As measured, Na2PtBr6 (phase not stated) has a formation enthalpy of -221.8 kcal/mol (298 K). When Na2PtBr6 (space group No. 225) is calculated with r²SCAN+rVV10, the energy of formation is -0.9 eV/atom. We ran r²SCAN+rVV10 on MgZnTe2 (space group No. 33) and found that its energy of formation is -0.8 eV/atom. We ran PBE on Bi2NiMnO6 (space group No. 87) and found that its energy of formation is -1.2 eV/atom. We ran PBE on Na3NbSe4 (space group Pmn21) and found that its energy of formation is -1.0 eV/atom. We ran r2SCAN on RbLu2OF5 (space group No. 119) and found that its energy of formation is -3.9 eV/atom. When Y3ScO6 (space group No. 146) is calculated with r2SCAN, the energy of formation is -3.8 eV/atom. We ran r2SCAN on CoIn2 (space group No. 70) and found that its energy of formation is 0.0 eV/atom. We ran r2SCAN on Cs2Sr3Ge2Si6 (space group R-3m) and found that its energy of formation is -0.3 eV/atom. We ran r2SCAN on KNiSnO4 (space group P2) and found that its energy of formation is -1.6 eV/atom. When BeH2F2 (space group No. 96) is calculated with PBE, the energy of formation is -1.9 eV/atom. We ran r²SCAN+U on ε-Ag2V4O11 (space group No. 12) and found that its energy of formation is -2.0 eV/atom. When Rb2IrO3 (space group P21/m) is calculated with r2SCAN, the energy of formation is -1.2 eV/atom. When LuHfNS2 (space group P21/c) is calculated with HSE06, the energy of formation is -2.0 eV/atom. We ran r²SCAN+rVV10 on K2SeBr6 (space group P4/mnc) and found that its energy of formation is -1.0 eV/atom. When TlMgF3 (space group R-3) is calculated with r²SCANh, the energy of formation is -3.1 eV/atom. We ran r²SCAN+rVV10 on NaLaS2 (space group No. 141) and found that its energy of formation is -2.1 eV/atom. We ran r2SCAN on VPdPt (space group Cmcm) and found that its energy of formation is -0.5 eV/atom. In experiments on Fe3O4 (Fd-3m), the formation enthalpy is -1118.4 kJ/mol. When Fe3O4 (space group Cmcm) is calculated with r2SCAN, the energy of formation is -1.5 eV/atom. When CsMn2SnO6 (space group No. 6) is calculated with PBE, the energy of formation is -1.7 eV/atom. When Nd2O3 (P-3m1) is measured, the formation enthalpy is -438 kcal/mol, or -3.8 eV/atom. We ran PBEsol on monoclinic Nd2O3 and found that its energy of formation is -3.4 eV/atom. We ran r2SCAN on K2LiScH6 (space group No. 225) (spin-restricted) and found that its energy of formation is -0.4 eV/atom. We ran r2SCAN on CsCuBr2 (space group No. 63) and found that its energy of formation is -1.2 eV/atom. We ran r2SCAN on Cu2MnFeS4 (space group No. 121) and found that its energy of formation is -0.6 eV/atom. When Cs3SbSe3 (space group No. 198) is calculated with r²SCAN+rVV10, the energy of formation is -1.2 eV/atom. When Zr3WOs3Si2 (space group No. 189) is calculated with r2SCAN, the energy of formation is -0.6 eV/atom. We ran PBE on Cs2HfTe3 (space group No. 46) and found that its energy of formation is -1.0 eV/atom. We ran r²SCAN+U on CdMn3O6 (space group No. 148) and found that its energy of formation is -1.8 eV/atom. When LiEu4MgN2 (space group No. 166) is calculated with r2SCAN, the energy of formation is -0.7 eV/atom. When SrRu2As2 (space group No. 139) is calculated with r2SCAN, the energy of formation is -0.8 eV/atom. As measured, Al(OH)3 (bayerite, P21/c) has a formation enthalpy of -1288.2 kJ/mol (298 K). When Al(OH)3 (space group C2/m) (no spin) is calculated with r²SCAN+U+rVV10, the energy of formation is -1.9 eV/atom. When BeSbF5 (space group No. 1) is calculated with r²SCAN+rVV10, the energy of formation is -2.9 eV/atom. We ran HSEsol on TlAlSe2 (space group I-42d) and found that its energy of formation is -0.8 eV/atom.